DFT results

Zr₅NbRu₄ (P4/mmm, #123) / r2SCAN meta-GGA / mean Zr Bader volume 13.8 Å^3 / mean Nb Bader volume 22.6 Å^3 / mean Ru Bader volume 21.9 Å^3
RbPtSi (Cmce, #64) / r2SCAN meta-GGA / Pt 5d partial density of states at the Fermi level per eV per Pt atom 0.13 / Si 3p partial density of states at the Fermi level per eV per Si atom 0.39
RhPdAuSn (Pmmm) / r2SCAN meta-GGA / real permittivity ε′ at 633 nm -3.4 / Im(ε) at 633 nm 21
HfTi₂Rh (P4/mmm, #123) / r2SCAN meta-GGA / interband contribution to ε2 at 3 eV 17 / interband contribution to ε2 at 5 eV 9.5
Zr4C2AsS (P-6m2) / r2SCAN meta-GGA / ΔHf -1.3 eV/atom
CaMgGa₆ (Pmm2, #25) / r2SCAN meta-GGA / ωp 5.82 eV / Fermi velocity vF (rms) 9.19 ×10⁵ m/s / bulk resistivity × electron mean free path 14.3 ×10⁻¹⁶ Ω m² / minimum plasma energy ħω_p 3.85 eV / highest plasma frequency ωp in any direction 7.19 eV / ρλ product along the best axis 10.4 ×10⁻¹⁶ Ω m²
LiP (P2₁2₁2₁, #19) / r²SCAN shifted to the HSE06 gap / refractive index n along [100] at λ = 589 nm 3.72 / refractive index at 589 nm for light polarized along b 3.52 / index of refraction along c at a wavelength of 589 nm 3.42
ScNbB4 (P6/mmm) / r2SCAN meta-GGA / V/N 10 A^3/atom
Bi₂Te₇Cl₈ (P-1, #2) / r²SCAN+rVV10 / m*_DOS (electrons) 2.7 m₀ / 300 K effective density of conduction-band states NC 1.1e+20 cm⁻³ / energy of the next conduction band above the lowest one 0.54 eV / hole effective mass mh* 0.89 m₀ / effective hole mass for density of states calculations 1.1 m₀ / NV (300 K) 2.9e+19 cm⁻³
LaYRu (I4mm) / r²SCAN+rVV10 / ωp 2.42 eV / Fermi velocity vF (rms) 3.56 ×10⁵ m/s / bulk resistivity × electron mean free path 32.2 ×10⁻¹⁶ Ω m² / minimum plasma energy ħω_p 2.40 eV / highest plasma frequency ωp in any direction 2.44 eV / ρλ product along the best axis 29.2 ×10⁻¹⁶ Ω m²
Y₄AlSbS₉ (Aea2, #41) / r2SCAN meta-GGA / average Y Bader charge 2.05 e / average Al Bader charge 2.35 e / average Sb Bader charge 1.24 e / average S Bader charge -1.31 e
LaAg₂InF₈ (P2/m, #10) / r2SCAN meta-GGA / hole mass parallel to the c-axis 4.7 m₀ / hole eff. mass (b direction) 23 m₀
Fr₂LiLuI₆ (Fm-3m, #225) / HSE06 hybrid DFT / computed minimum direct band gap 4.29 eV / computed band gap including spin-orbit coupling 4.03 eV / computed SOC-corrected minimum direct gap 4.03 eV
pyrite IrO₂ / r2SCAN meta-GGA / Js 0.25 T / spin polarization at the Fermi level 22 %
Mg₃PN (P4/mbm, #127) / r2SCAN meta-GGA / B/G 1.20 / longitudinal elastic wave velocity (vl) 8.75 km s⁻¹ / transverse elastic wave velocity vt 5.50 km s⁻¹ / average sound velocity 6.06 km s⁻¹ / Debye characteristic temperature 742 K / κ_min 1.9 W/(m·K)
Rb₂GeO₂S (P-1, #2) / r2SCAN meta-GGA / energy separation between the two highest valence bands 0.20 eV